Crystal  Symmetry  Case  Functional  Remark  Result  experiment
Ba3Si6N2O12  P-3  -  GGA-PBE  -  calculated band gap 4.82 eV  optical gap = 5.25 eV (powder, Tauc plot with exponent 1/2, diffuse reflectance)
CSi₅  I4̄m2, No. 119  N substituting for C, 1 in 5  r²SCAN  doubtful: it includes the strain energy of another functional's geometry  substitution energy -0.19 eV  -
AuIn4  Ccce  (110) surface, 11.4 Å film  GGA-PBE  -  mean distance to the nearest neighbour 2.844 Å; distance between the film's outermost nuclei 10.50 Å; shortest distance between two atoms 2.799 Å  -
epsilon-InSe  P6̄m2, No. 187  2D slab, 2 layers  r²SCAN  -  ionization potential 5.92 eV  -
PtNi5  C2/m  (100) surface, 18.4 Å film  GGA-PBEsol  -  density of states within about 0.2 eV of the Fermi level 1.659 states/eV per atom; spin polarisation near the Fermi level -76.80 %; largest spin moment on one atom 0.821 μB  -
InN₄ScY₂  I4̄m2, No. 119  neutral N vacancy defect (next to 2 In, 1 Sc and 3 Y), 32-atom cell, from the pure elements  GGA-PBE  -  formation energy 1.88 eV  -
Al2SeS  P63mc  sheet, 3 layers  PBEsol+D3(BJ)  -  calculated smallest direct gap 2.334 eV  -
TiN  I4/mmm  under -4.5% of biaxial strain in the (001) plane  GGA-PBEsol  -  density of states within about 0.4 eV of the Fermi level 0.352 states/eV per atom  -
layered perovskite Br₉Cs₃Sb₂  -  Pb substituting for Sb, 1 in 4  r²SCAN  -  substitution energy -0.09 eV  -
fcc Co(111) surface  -  6.0 Å film  GGA-PBEsol  -  work function 5.17 eV  Co (fcc, Fm-3m): work function = 5 eV
beta-AlNi  -  neutral B interstitial, 32-atom cell, Al-rich  r²SCAN  -  formation energy 3.21 eV  -
Ge₄SSe₃  -  2D slab  r²SCAN  -  electron affinity 3.15 eV  -
AlB₂P₃(112̄0) surface  P3m1, No. 156  3.4 Å film  HSEsol  -  ionization potential 6.17 eV  -
SnSb2Te4  C2/m  -  r²SCAN  doubtful: the cells may differ in a second way, such as a distortion that only some of them made, so their differences needn't come from the stated change  density of states within about 0.4 eV of the Fermi level 0.344 states/eV per atom  -
Pb₂SSe  R3̄m, No. 166  -  GGA-PBE  -  lattice constant a 4.319 Å; lattice constant c 21.16 Å  -
LaCu2Sn2  P4/nmm  (100) surface, 6.7 Å film  GGA-PBEsol  doubtful  density of states within about 0.2 eV of the Fermi level 0.525 states/eV per atom  -
β-BFe(001) surface  Pnma, No. 62  4.0 Å film  SevenNet-0 (machine-learned potential)  -  surface energy 2.61 J/m²  -
CdHgTe₂(112̄0) surface  R3m, No. 160  9.4 Å film  PET-MAD-S 1.6+D3(BJ) (machine-learned potential)  -  surface energy 0.34 J/m²  -
CSi₆Sn  R3m, No. 160  neutral C vacancy defect, 32-atom cell, from the pure elements  GGA-PBE  -  formation energy -0.93 eV  -
Mg2SnSiN4  P21  -  MACE-MPA-0 (machine-learned potential)  -  volume 12.5 Å³ per atom  -
ZrTiN2  P4/mmm  O substituting for N (next to 4 Ti and 2 Zr), 25% O  DFT-LDA  -  density of states within about 0.4 eV of the Fermi level 0.522 states/eV per atom  -
YInAlN3  Cm  -  SevenNet-0 (machine-learned potential)  -  elastic Debye temperature 420.2 K  -
BaCaCl₂F₂  P4mm, No. 99  S substituting for Cl (13-fold site), 12.5% S  GGA-PBE  -  net spin moment of the cell 1 μB; largest spin moment on one atom 0.819 μB  -
Ge₄Pb₂SiSn  I4̄, No. 82  -  PET-OMAD-S (machine-learned potential)  -  volume 27.9 Å³ per atom  -